harmonic transition-state theory on rev-vdW-DF2 run on F transfer from adsorbed SiF4 to the Mo/Si-terminated tetragonal MoSi2(110) surface to give SiF3* and F* (remark: this method missed its lab check on barriers; DFT didn't follow the whole path) finished: log10(k1/s⁻¹), forward step, T = 200 °C = 7.5, log10(k1/s⁻¹), forward step, T = 300 °C = 8.3, log10(k1/s⁻¹), forward step, T = 400 °C = 8.9, log10 kb (s⁻¹ per site, unit coverages) at 300 °C = 3.8, log10 of the fraction of gas-phase collisions with the surface that lead to reaction at 300 °C = -4.5
harmonic transition-state theory on RPBE//rev-vdW-DF2 run on reaction of Al(CH3CH(CH2)CH3)3Cl* with Rh(CO)2* to give Al(CH3CH(CH2)CH3)2Cl* and Rh(CH3CH(CH2)CH3)(CO)2* on the Al/Rh-terminated (110) surface of RhAl finished: log10 k_fwd (s⁻¹ per site, unit coverages) at 200 °C = 5.8, log10 k_fwd (s⁻¹ per site, unit coverages) at 300 °C = 7.0, log10 k_fwd (s⁻¹ per site, unit coverages) at 400 °C = 7.8
harmonic transition-state theory on rev-vdW-DF2 run on Al(CH3)ClF(a) → Al(CH3)F(a) + Cl(a) on the Al-terminated (110) face of Al3Ta (remark: this method missed its lab check on barriers) finished: log10(k1/s⁻¹), forward step, T = 200 °C = 6.6, log10(k1/s⁻¹), forward step, T = 300 °C = 7.6, log10(k1/s⁻¹), forward step, T = 400 °C = 8.3, log10 kb (s⁻¹ per site, unit coverages) at 300 °C = 11.6, log10 of the fraction of gas-phase collisions with the surface that lead to reaction at 300 °C = 0.0
harmonic transition-state theory on r²SCAN+rVV10//rev-vdW-DF2 run on the reaction CH2CCH* → CH2C* + CH* on Al-terminated θ-CuAl2(001) (remark: the same calculation in rev-vdW-DF2 missed its lab check on barriers) finished: log10(k1/s⁻¹), forward step, T = 200 °C = -6.1, log10(k1/s⁻¹), forward step, T = 300 °C = -2.6, log10(k1/s⁻¹), forward step, T = 400 °C = -0.1, log10 kb (s⁻¹ per site, unit coverages) at 300 °C = -3.3
harmonic transition-state theory on optB88-vdW//rev-vdW-DF2 run on elementary step CH3NC(CH3)O* + O* → CH3C(O)NCH2* + OH* on Ru(10-15) (remark: the same calculation in rev-vdW-DF2 missed its lab check on barriers) finished: log10 k_fwd (s⁻¹ per site, unit coverages) at 200 °C = -5.7, log10 k_fwd (s⁻¹ per site, unit coverages) at 300 °C = -2.6, log10 k_fwd (s⁻¹ per site, unit coverages) at 400 °C = -0.4, log10 kb (s⁻¹ per site, unit coverages) at 300 °C = 0.5
harmonic transition-state theory on r²SCAN+rVV10//rev-vdW-DF2 run on SiHF(a) → SiH(a) + F(a) on the Si-terminated (110) face of Mo3Si (remark: the same calculation in rev-vdW-DF2 missed its lab check on barriers) finished: log10(k1/s⁻¹), forward step, T = 200 °C = 4.3, log10(k1/s⁻¹), forward step, T = 300 °C = 5.8, log10(k1/s⁻¹), forward step, T = 400 °C = 6.9, log10 kb (s⁻¹ per site, unit coverages) at 300 °C = 7.1
harmonic transition-state theory on RPBE//rev-vdW-DF2 run on H* + SiCl* → Si* + HCl* on Mo(111) (remark: probably too high; only an estimate, as no saddle converged; a reactant or product has no intact minimum) finished: log10 k_fwd (s⁻¹ per site, unit coverages) at 200 °C = 1.8, log10 k_fwd (s⁻¹ per site, unit coverages) at 300 °C = 4.0, log10 k_fwd (s⁻¹ per site, unit coverages) at 400 °C = 5.6
harmonic transition-state theory on r²SCAN+rVV10//rev-vdW-DF2 run on SiHCH3(a) → SiCH3(a) + H(a) on the Si-terminated (10-12) face of NbSi2 (remark: the same calculation in rev-vdW-DF2 missed its lab check on barriers) finished: log10(k1/s⁻¹), forward step, T = 200 °C = 13.0, log10(k1/s⁻¹), forward step, T = 300 °C = 13.1, log10(k1/s⁻¹), forward step, T = 400 °C = 13.1, log10 kb (s⁻¹ per site, unit coverages) at 300 °C = 9.1
harmonic transition-state theory on optB88-vdW//rev-vdW-DF2 run on H abstraction from adsorbed AlH2(CH3CH(CH3)O), giving AlH(CH3CH(CH3)O)* + H*, on Al-terminated Al3Ti(110) (remark: the same calculation in rev-vdW-DF2 missed its lab check on barriers) finished: log10(k1/s⁻¹), forward step, T = 200 °C = 9.6, log10(k1/s⁻¹), forward step, T = 300 °C = 10.3, log10(k1/s⁻¹), forward step, T = 400 °C = 10.8, log10 kb (s⁻¹ per site, unit coverages) at 300 °C = 10.6, log10 of the fraction of gas-phase collisions with the surface that lead to reaction at 300 °C = 0.0
harmonic transition-state theory on rev-vdW-DF2 run on reaction Ni(EtCp)2* → Ni(EtCp)* + (EtCp)* on Ni-terminated δ-Ni2Si(100) (axes b < a < c) (remark: this method missed its lab check on barriers; the path may rise further; only an estimate, as no saddle converged) finished: log10(k1/s⁻¹), forward step, T = 200 °C = 5.6, log10(k1/s⁻¹), forward step, T = 300 °C = 6.7, log10(k1/s⁻¹), forward step, T = 400 °C = 7.5, log10 kb (s⁻¹ per site, unit coverages) at 300 °C = -15.5, log10 of the fraction of gas-phase collisions with the surface that lead to reaction at 300 °C = 0.0
harmonic transition-state theory on optB88-vdW//rev-vdW-DF2 run on elementary step Al(C2H5)I2* → AlI2* + C2H5* on Al3Sc(111) with mixed Al/Sc termination (remark: the same calculation in rev-vdW-DF2 missed its lab check on barriers) finished: log10(k1/s⁻¹), forward step, T = 200 °C = 0.7, log10(k1/s⁻¹), forward step, T = 300 °C = 2.7, log10(k1/s⁻¹), forward step, T = 400 °C = 4.2, log10 kb (s⁻¹ per site, unit coverages) at 300 °C = 7.5, log10 of the fraction of gas-phase collisions with the surface that lead to reaction at 300 °C = 0.0
harmonic transition-state theory on RPBE//rev-vdW-DF2 run on reaction Mo((CH3)3CN)2(NH)* → Mo((CH3)3CN)(NH)* + (CH3)3CN* on Mo/N-terminated β-Mo2N(001) (remark: the program warned about an electronic state) finished: log10(k1/s⁻¹), forward step, T = 200 °C = -0.8, log10(k1/s⁻¹), forward step, T = 300 °C = 1.6, log10(k1/s⁻¹), forward step, T = 400 °C = 3.2, log10 kb (s⁻¹ per site, unit coverages) at 300 °C = 0.7
harmonic transition-state theory on RPBE//rev-vdW-DF2 run on elementary step Ta(NH)Br2* → Ta(HBr)NBr* on the N termination of ε-TaN(10-11) (remark: only an estimate, as no saddle converged) finished: log10(k1/s⁻¹), forward step, T = 200 °C = -11.0, log10(k1/s⁻¹), forward step, T = 300 °C = -6.6, log10(k1/s⁻¹), forward step, T = 400 °C = -3.6, 300 °C reverse rate constant, log10(k/s⁻¹) = 10.9
harmonic transition-state theory on RPBE//rev-vdW-DF2 run on Al(CH3)2Cl(ads) → Al(CH3)Cl(ads) + CH3(ads) on Rh(111) (remark: it probably has a faster way to split) finished: log10(k1/s⁻¹), forward step, T = 200 °C = 12.1, log10(k1/s⁻¹), forward step, T = 300 °C = 12.1, log10(k1/s⁻¹), forward step, T = 400 °C = 12.2, log10 kb (s⁻¹ per site, unit coverages) at 300 °C = 9.2, log10 of the fraction of gas-phase collisions with the surface that lead to reaction at 300 °C = -0.6
harmonic transition-state theory on r²SCAN+rVV10//rev-vdW-DF2 run on the reaction SiI3* → SiI2* + I* on Si-terminated ZrSi2(021) (axes c < a < b) (remark: the same calculation in rev-vdW-DF2 missed its lab check on barriers; no saddle, as the path falls straight to the products) finished: log10(k1/s⁻¹), forward step, T = 200 °C = 12.6, log10(k1/s⁻¹), forward step, T = 300 °C = 12.6, log10(k1/s⁻¹), forward step, T = 400 °C = 12.6, log10 kb (s⁻¹ per site, unit coverages) at 300 °C = 3.8
harmonic transition-state theory on rev-vdW-DF2 run on formation of SiCl2* and an adsorbed fluorine atom from SiCl2F* on silicon-terminated C49-type TiSi2(021) (Miller indices for a < c < b) (remark: this method missed its lab check on barriers) finished: log10(k1/s⁻¹), forward step, T = 200 °C = 5.1, log10(k1/s⁻¹), forward step, T = 300 °C = 6.5, log10(k1/s⁻¹), forward step, T = 400 °C = 7.4, log10 kb (s⁻¹ per site, unit coverages) at 300 °C = 6.1